First-principles data

Task: estimate the r2SCAN result for the (10-11) surface of Ta2NbCo9 (R-3m).
Answer: surface energy 2.69 J/m²

Task: estimate the r2SCAN result for VRu₃ (111) (Pm-3m).
Answer: surface energy 2.38 J/m²

Task: estimate the r²SCAN+rVV10 result for Be₄P₂S (116) (P4₂/nmc).
Answer: surface energy 0.91 J/m²

Q: What does r2SCAN give for Cs₄BaI₆ (01-12) (R-3c)?
A: The surface energy is 0.14 J/m².